First-principles data

RPBE gives interphase-boundary diffusion of S along coincidence-matched Cu(111)/Al-terminated α-Al2O3(0001) (near-coincidence 13:4 cell, rotated through 13.9°, Al2O3 layer under -4.2% and -4.2% in-plane strain) (remark: the same calculation in r2SCAN missed its lab check; an idealized interface; metastable, as the host can rebuild around the defect; the cell's two interfaces act on each other across the thin layer) a relative stability of the S interstitial/interstitialcy (energy above the lowest-energy S state there) of 0.58 eV.